Simulation summary

1. wurtzite GaN (space group P63mc), Li on Ga's site next to O on N's site, net spin 1 μB at charge 0 and 0 μB at charge -1: DD-r²SCAN + one-dimensional multiphonon theory with HSE06 coupling (remark: from an extrapolated curve; near or past the s-wave limit, so it only shows fast capture; such values missed their lab check badly, and real capture can be far faster) direct multiphonon-emission cross section for valence-band hole capture at 300 K, q = -1 1.4e-14 cm²
2. monoclinic hafnium(IV) oxide (space group P2₁/c), vacancy–Lu defect pair (V_O–Lu_Hf), on the O site with 3 Hf neighbours at a mean 2.08 Å, net spin 0 μB at charge +1 and 1 μB at charge 0, in a metastable form at charge 0: HSE06 hybrid DFT (remark: the host also self-traps holes; such barriers missed their lab check, and real ones can be far lower) height of the crossing point above the initial-state minimum in the configuration coordinate diagram, hole capture at q = 0 1.75 eV, Eb (Marcus), hole capture, q = 0 1.34 eV
3. Ge(100)-(2×1) with mixed OH/H termination (one OH and one H on every dimer, all OH on a common side of the row) in which 1.6 OH/nm² have been swapped for F, 1.28 nm² cell: RPBE//r²SCAN+rVV10 (remark: r2SCAN+rVV10 missed its lab check on level shifts) change in vacuum level on surface modification, aligned to the potential in the slab interior 0.51 eV
4. β-Si3N4 (space group P63/m), C on N's site next to interstitial H, on the N site with 3 Si neighbours at a mean 1.73 Å, net spin 0 μB at charge +2 and 1 μB at charge +1, in a metastable form at charge +1: DD-r²SCAN (remark: a lower electronic state was found; one charge is never the lowest (negative U); the pair isn't bound at some charges; one vibration describes it poorly; such barriers missed their lab check, and real ones can be far lower) height of the crossing point above the initial-state minimum in the configuration coordinate diagram, hole capture at q = +1 0.25 eV
5. clean α-quartz SiO₂(0001), reconstructed with Si–O–Si bridges, Al atom (bonded to 3 Cl, and to O of the surface) of intact adsorbed AlCl3, coverage 0.70 per nm²: r²SCAN on r²SCAN+rVV10 geometries ground-state Bader charge of Al 2.40 e, Bader charge of Al with the core hole (hole charge included) 2.60 e, Bader electrons gained by the adsorbate upon core-hole creation (overestimates the charge transfer) 0.13
6. the reactant complex of the gas-phase abstraction Ir(EtCp)(CO)2 + CH3 → Ir(cyclo[C(CHCH3)CHCHCHCH])(CO)2 + CH4, doublet: ωB97X-D3(BJ) ΔS with respect to the free reactants at 298 K and 1 bar -94.8 J/(mol K), total Hirshfeld charge of the reactant 1 fragment 0.01 e, integrated spin density on the atoms of reactant 1 0.02
7. NH₃ adsorbed on a Ru(10-15) slab already carrying 1.2 chd per nm², 1.69 nm² cell, chd: 1,3-cyclohexadiene: rev-vdW-DF2 net charge of the adsorbed species by Bader analysis 0.12 e, adsorption-induced work function change -0.40 eV, highest unscaled harmonic adsorbate frequency ω_max 3433 cm⁻¹
8. amorphous InGaZnO₄ (a-InGaZnO₄), Zn atom (bonded to 4 O; 2.90 Å from the defect) at an O vacancy holding one H (charge -1; as H on metal; the missing O was bonded to 1 In, 1 Ga and 1 Zn; nearest metals Ga at 1.7 Å, Zn at 1.7 Å, In at 2.4 Å, Ga at 2.6 Å and In at 2.9 Å): HSE06 on r²SCAN geometries (remark: such values missed their lab check; a learned potential made the glass; it may ionize in a larger cell; metals trap two of the electrons, and in HSE06 such forms are almost never as stable as charge +1) ⁶⁷Zn quadrupolar coupling constant C_Q 16.2 MHz
9. a bilayer of H-WSTe (S-W-Te from the bottom) sliding from AbA BcB to AbA CaC stacking, sites lettered from the bottom, anions in capitals: r²SCAN+rVV10 (remark: not checked against measurements; rough, as the gap is nearly or fully closed) change in the potential step ΔV = V(vacuum above) − V(vacuum below) 51.3 mV, switchable P_2D (half the absolute change in vertical dipole per area) 0.227 pC/m, interlayer binding energy (in AbA BcB stacking) 22.96 meV/Å², sliding barrier out of AbA BcB stacking 22.51 meV per unit cell, sliding barrier per area (out of AbA BcB stacking) 2.316 meV/Å², sliding energy barrier from AbA CaC stacking 8.80 meV per unit cell
10. gaseous SnPhCl3, name: trichloro(phenyl)tin: G0W0@ωB97X-D3(BJ)//ωB97X-D3(BJ) (remark: not checked against measurements) ionization energy of occupied level 2, counted from the highest, degenerate levels grouped 11.2 eV, ionization energy of occupied level 3, counted from the highest, degenerate levels grouped 11.8 eV, ionization energy of occupied level 4, counted from the highest, degenerate levels grouped 12.2 eV, ionization energy of occupied level 5, counted from the highest, degenerate levels grouped 12.7 eV, ionization energy of occupied level 6, counted from the highest, degenerate levels grouped 12.9 eV, ionization energy of occupied level 7, counted from the highest, degenerate levels grouped 13.5 eV
11. cobalt metal (Co) (space group Fm-3m), freestanding 1.84-nm-thick (110)-oriented thin film, 15 atomic layers: RPBE on rescaled PBEsol geometries (remark: a lower magnetic state may have been missed) density of states at the Fermi level 1.29 states/(eV atom)
12. diamond (carbon), vacancy–vacancy defect pair (V_C–V_C), net spin 1 μB at charge -1 and 0 μB at charge -2: HSE06 hybrid DFT (remark: the spin is unsure; may be a broken-symmetry spin state; such energies were too low in their lab check) vertical optical emission energy, conduction band to defect, charge -1 before capture 2.14 eV, vertical optical ionization energy, electron to the conduction band, initial charge state -2 2.30 eV, vertical emission energy for radiative hole capture at charge state -2 2.99 eV, vertical absorption energy for exciting a valence band electron to the defect at charge -1 3.16 eV